First-principles data

formula; symmetry; case; functional; strong-absorption edge at α = 10 × 10⁴ cm⁻¹ [eV]; R(589 nm) [%]; n(589 nm); Im(ñ) at 589 nm; n(193 nm); Im(ñ) at 193 nm; experiment
KO (potassium peroxide); #64; -; PBE0; 5.715; 4.488; 1.538; 0.000; 1.477; 0.244; -
RbO; #64; -; DFT (r2SCAN); 3.495; 6.975; 1.718; 0.000; 1.860; 0.287; -
cubic LaAlO3; Pm-3m; -; hybrid DFT (HSE06); 6.817; 11.12; 2.001; 0.000; 2.518; 0.033; LaAlO3 (R-3c): refractive index 2 (single crystal, at 611 nm)
Ga2S2Te; #109; -; TASK; 3.632; 17.27; 2.422; 0.000; 2.210; 1.447; -
LiNbO3-type zinc metagermanate; -; -; hybrid DFT (HSE06); 5.106; 10.59; 1.965; 0.000; 2.200; 0.287; -
Rb2CuAuC4; #123; (1,1) superlattice; TASK; 2.898; 11.71; 2.040; 0.000; 1.323; 0.438; -
AlGaS2Te; Imm2; 1 + 1 superlattice; r²SCAN+rVV10; 3.034; 21.62; 2.738; 0.000; 2.086; 2.026; -
Al2Te3 (aluminum telluride); #109; -; SOGGA; 2.642; 29.40; 3.366; 0.082; 1.282; 2.284; -
PbSeS; #10; (1,1) superlattice; HLE16; 1.696; 24.87; 2.888; 0.509; 1.393; 1.736; -
Cu2GeTeSe2; Cmc21; -; HSEsol; 1.529; 35.01; 3.276; 1.370; 2.302; 1.912; -
Ca2ZnCdP2; Cm; 1 + 1 superlattice; DFT (r2SCAN); 2.109; 40.57; 4.460; 0.453; 1.169; 1.744; -
LaGaTeSe; Pm; 2 + 2 superlattice; DFT (PBEsol); 1.676; 49.60; 5.131; 1.770; 1.046; 2.364; -
CaBiSbO4; #8; (1,1) superlattice; TASK; 4.579; 12.49; 2.093; 0.000; 2.306; 1.025; -
ST12 silicon; -; -; DFT (LDA); 1.659; 62.52; 7.064; 3.220; 0.679; 2.802; Si (Fd-3m): refractive index 3.49 (median index)
CeS2; Fm-3m; -; DFT (PBEsol); 1.093; 35.73; 2.969; 1.651; 2.765; 2.041; -
SnGeSe4; P2221; 4 + 4 superlattice; hybrid DFT (HSE06); 2.806; 23.13; 2.853; 0.000; 1.793; 1.840; -
GeSeS; #59; (4,4) superlattice; r²SCAN+D3(BJ); 3.142; 23.64; 2.880; 0.178; 2.210; 1.879; -
SbNbO4; Cmc21; -; hybrid DFT (HSE06); 4.125; 14.65; 2.240; 0.000; 2.592; 1.294; SbNbO4 (stibiocolumbite, Pna21): refractive index 2.42 (at 589 nm, least principal value)
CaMg2Sb2; I4/mmm; -; DFT (r2SCAN); 1.778; 43.85; 4.477; 1.376; 0.804; 2.165; -
Pb3SnSeSTe2; #8; (1,1) superlattice; r²SCAN+rVV10; 1.305; 55.54; 5.833; 2.406; 1.005; 1.685; -
Al2SeSCl2; #6; -; HSE06+D3; 5.464; 10.63; 1.967; 0.000; 2.847; 0.682; -
K6OSe2; #164; -; CAM-B3LYP; 6.174; 6.559; 1.689; 0.000; 2.115; 0.247; -
Cu2ScAlO4; R-3m; 2 + 2 superlattice; DFT (r2SCAN); 2.714; 19.59; 2.588; 0.001; 1.860; 0.860; -
MgCu2SnSe2S2; #3; (1,1) superlattice; DFT (r2SCAN); 1.357; 22.84; 2.639; 0.662; 2.505; 1.567; -